Computed values

| Formula | Symmetry | System | Functional | Result | expt. |
|---|---|---|---|---|---|
| wurtzite zinc sulfide | - | - | PBEsol | lowest zone-center optical phonon frequency (negative if imaginary) 65.12 1/cm; mean clamped-ion dielectric constant 5.991 | ZnS (cubic, F-43m): electronic permittivity 5.1 (298 K) |
| Zr₂HfSiO₈ | Cmmm | on the lattice of Zr2TiSiO8 | PBE | average nearest-neighbor distance ⟨dNN⟩ 1.906 Å; average distance from the Hf site to its 6 nearest neighbors 2.073 Å | - |
| HfSi₅N₈ | R3̄m | - | PET-OMat-S (machine-learned potential) | incompressibility 248 GPa | - |
| La₂NiSiO₆ | P1̄ | - | PBE | average volume per atom 11.4 Å3/atom | - |
| LiTi₃O₄ | Cmmm | - | r2SCAN | lattice parameter a 5.976 Å; unit-cell parameter b 8.235 Å; cell length c 2.955 Å; theoretical density 4.899 g/cc; average nearest-neighbor distance ⟨dNN⟩ 2.032 Å; shortest O–X distance (X in the first shell) 1.966 Å | - |
| CO2 | P6222 | - | r2SCAN | calculated minimum vertical band gap 7.044 eV | - |
| hexagonal Li3Sb | P63/mmc | at 4.5 GPa | PBEsol | lattice parameter a 4.471 Å; cell length c 7.893 Å; theoretical density 3.465 g/cc; average nearest-neighbor distance ⟨dNN⟩ 2.564 Å; shortest Li–X distance (X in the first shell) 2.547 Å; maximum first-shell bond length around lithium 2.937 Å | Li3Sb (Na3As type, P63/mmc) at ambient pressure: a = 4.7, c = 8.31 Å; Li3Sb (hexagonal, P63/mmc) at ambient pressure: density 2.96 g/cm³ (calculated density) |
| alpha-silicon nitride | - | +1% biaxial strain in the (0001) plane | PBE | lattice strain Δd/d0 of the (0001) planes -0.530 % | - |